First-principles data

Within HSE06, Al on Hf's site next to Y on Hf's site in HfO2 (Pca21) (charge -1, spin 1/2, about C1 symmetry, nucleus: Al with 6 O at 1.90 to 2.04 Å, part of the defect, 1.9 Å from the atom with the most spin) (remark: this charge is never the stable one; the electron may be partly the host's own; the isotropic part lacks core polarization) is found to have an a_iso(²⁷Al) of -30.3 MHz and a ²⁷Al dipolar hyperfine coupling b (A∥ = a_iso + 2b) of 0.92 MHz.
Randomly placed interstitial B atoms in CuAl₂ (I4/mcm, no. 140) (c = 11.9/100 per lattice site) was studied in r2SCAN on PBEsol geometries (remark: the interstitials may not be on their most stable site), where its electronic density of states at the Fermi energy, N(EF) equals 0.26 states/(eV atom).
Within ωB97X-D3(BJ), the gas-phase ligand exchange Mo(CH2CHCH2)Cp(CO)2 + SiH3N(CH3)2 → Mo(N(CH3)2)Cp(CO)2 + SiH3CH2CHCH2 is found to have a ΔS‡(298 K, 1 bar) relative to separated reactants on the singlet surface of -222.2 J/(mol K) and a zero-point energy correction to the activation enthalpy from separated reactants (singlet pathway) of 8.2 kJ mol⁻¹.
The recoil ejection of OH from the surface of α-cristobalite SiO₂(101), 4.9 nm⁻² F, + 0.6 nm⁻² HF (entire OH fragment knocked perpendicularly away from the surface, initially held by 1 O–Si bond with its O atom 0.61 Å lower than the highest atom, lateral cell area 1.63 nm², 0 K) was studied in r2SCAN, where its pre-kick O-Si surface-attachment bond length equals 1.61 angstrom, its O-H bond distance internal to the group, pre-kick equals 0.96 angstrom, its total Bader charge of the group before recoil equals -0.77 e, its net atomic charge from Bader analysis of the O atom about to be kicked equals -1.44 e and its pre-recoil average Bader net charge of the silicon atoms bonded to it equals 3.24 e.
Within harmonic transition-state theory on rev-vdW-DF2, the reaction Ir(MeCp)(cod)* → Ir(MeCp)* + cod* on Ir(211) precovered with 7.7 NH per nm² (1.82 nm² cell, cod: 1,5-cyclooctadiene) (remark: this method missed its lab check on clean surfaces' barriers; DFT didn't follow the whole path; may be too fast, as any rise to the separated fragments isn't counted) is found to have a log₁₀ of the forward rate constant kf (s⁻¹) at 200 °C of -3.4, a log₁₀ of the forward rate constant kf (s⁻¹) at 300 °C of -0.4, a log₁₀ of the forward rate constant kf (s⁻¹) at 400 °C of 1.7 and a log10 of the reactive sticking coefficient at 300 °C, neglecting site blocking by the layer of -9.9.
Within r2SCAN, the F_{O}–Va_{Ga} pair in β-Ga₂O₃ (C2/m, no. 12) (Ga site with 4 O neighbours at a mean 1.84 Å and O site with 3 Ga neighbours at a mean 1.91 Å, magnetic moment 1 μ_B at q = -1 and 0 μ_B at q = -2, metastable configuration at q = -2) (remark: the host also self-traps holes; from an extrapolated curve; such barriers missed their lab check, and real ones can be far lower) is found to have a height of the crossing point above the initial-state minimum in the configuration coordinate diagram, hole capture at q = -2 of 0.12 eV.
The recoil ejection of MoF3S from the surface of fluorine-modified monolayer MoS₂ with 2.9 F per nm² (entire MoF₃S fragment knocked perpendicularly away from the surface, initially held by 1 Mo–S bond with its Mo atom 1.57 Å lower than the highest atom, lateral cell area 1.40 nm², 0 K) was studied in r2SCAN (remark: not checked against measurements), where its unrelaxed binding energy of MoF₃S (cost of removal as a neutral unit, all atoms fixed) equals 2.02 eV.
an O dangling bond (backed by one Ge) with F in place of the O near the interface of GeO2 on Ge(001) (model 2) (4.3 Å into the amorphous GeO2 from interface 2) was studied in HSE06 (remark: one site in one model), where its total spin moment in charge state 0 equals 0.00 μ_B, its nearest-neighbour distance of the F atom (F–Ge), q = 0 equals 1.713 angstrom and its IAO charge of the F atom, charge state 0 equals -0.53 e.
Within r2SCAN ΔSCF, a hydroxyl's O at interstitial H (charge -1; with two electrons trapped on metals) in a-InGaZnO (In:Ga:Zn = 1:3:6) (remark: a learned potential made the glass; without the cell's charged background, about 0.2 eV higher per unit of positive charge; some sites may ionize in a larger cell; some sites include a lasting rearrangement of the glass; most sites are probably less stable than at charge +1) is found to have an average O 1s binding energy shift of 32 sites with respect to the O average in the defect-free film of 0.88 eV, a lowest O 1s core-level shift among 32 sites, relative to the mean O 1s binding energy of the defect-free film of -0.05 eV, a highest O 1s core-level shift among 32 sites, relative to the mean O 1s binding energy of the defect-free film of 2.10 eV, a mean core-level binding-energy shift ΔEB of O 1s (7 sites bonded to 1 Ga and 1 Zn, zero at the O average of the defect-free film) of 0.90 eV, a mean core-level binding-energy shift ΔEB of O 1s (9 sites bonded to 1 Ga and 2 Zn, zero at the O average of the defect-free film) of 1.23 eV and a mean core-level binding-energy shift ΔEB of O 1s (3 sites bonded to 1 In and 2 Zn, zero at the O average of the defect-free film) of 0.86 eV.
Within B3LYP-D4/C-PCM, the aqueous cleavage of the Ge-Ge bond of Ge(OH)2-Ge on an edge of a ten-atom cage cut from germanium and capped with H, as on a (100) face (a cluster model of germanium) by HF2⁻ (extra explicit waters: 3, etchant: 1 M, mechanism: associative) (remark: this method missed its lab check; ωB97M-V's barriers for Ge and SiGe are far above those from measured etch rates) is found to have an increase in Gibbs energy at 25 °C across the pair of points setting the barrier in ωB97M-V of 121.5 kJ mol⁻¹.
Within PBEsol, the band of the symmetric Si-Cl stretch of Cl bonded to Si (mixed with the Ge-Si stretch of Si bonded to three Cl and Ge; one mode per cell) at the reacting site after the step SiCl2(g) + Cl* → SiCl3* (at a surface Ge atom next to Ge) on Cl:Si(001)-2×1 (simulation cell of 2.4 nm²) (remark: not checked against measurements; the product may have lower forms; rough, from few k-points) is found to have an IIR per cell (in-plane, x + y) of 120 km/mol.
Within RPBE//rev-vdW-DF2, the reaction MoO2(acac)2* → MoO(acac)2* + O* on Mo(321) precovered with 5.4 CH3 per nm² (1.67 nm² cell, acac: acetylacetonate) (remark: the layer rearranges into a higher form than its reference, and a lower one may exist; the barrier may be far too high, as the path may not begin at the reactant's lowest pose; the search may have missed a lower arrangement of the layer) is found to have an activation energy (Ea) relative to the adsorbed reactant state of 0.90 eV.
Within r2SCAN, P on Sb's site at the Sb core of the 30° Shockley partial in GaSb (F4̄3m, no. 216) (Burgers vector 1/6⟨112⟩, line along ⟨110⟩, glide plane (111), core structure: glide set, with its core atoms paired along the line, one defect per 17.3 Å of line) is found to have a shortest interatomic distance to P at the core in charge state 0 of 2.39 angstrom, a Löwdin charge on P at the dislocation core in charge state 0 of -0.04 e, a distance of the lowest-energy site from the dislocation core centre, charge state 0 of 4.8 angstrom and a Voronoi excess volume, before segregation, of its most favourable core site at charge 0 of -4.3 %.
Within rev-vdW-DF2, the band of the wag of SiH2 bonded to N and O (mixed with the scissor of SiH2 bonded to N and O; one mode per cell) at the reacting site before the step O-SiH2(NEt2)* + H2O → O-SiH2(OH)* + HNEt2 (earlier: SiH2(NEt2)2 binds at O-H and loses NEt2 as HNEt2) on a-InGaZnO₄ terminated by OH at an areal density of 6.9 nm⁻² (simulation cell of 1.2 nm²) (remark: such values missed their lab check in r2SCAN+rVV10; one small patch, and a learned potential made the glass) is found to have a harmonic wavenumber of 925 cm⁻¹.
A Hf atom (bonded to 6 O at 1.94 to 2.23 Å; 4.2 Å from the defect's centre; 1.1 Å into the amorphous HfO2 from the interface) at interstitial O (charge -2; 1.4 Å into the amorphous SiO2 from the interface) in a stack of a-HfO₂/a-SiO₂ stack was studied in HSE06 ΔSCF (remark: atoms' shifts narrowly missed their lab check; one small model of the interface; includes a wider rearrangement of the stack; a lower structure may be missing; the frozen core made Hf's shifts 21% too large in test molecules), where its ΔEB(Hf 4f) referenced to the average line position inside the a-HfO₂ layer without the defect equals -0.61 eV.
Within PBEsol on HSE06 geometries, Na_{Al} in AlN (charge -1, spin 1/2, about Cs symmetry, nucleus: Al with 4 N at 1.87 to 1.91 Å, 1.91 Å from the atom with the most spin) is found to have a ²⁷Al CQ of 4.99 MHz and a spin-up minus spin-down electron count in the atom's Voronoi cell of 0.002 electrons.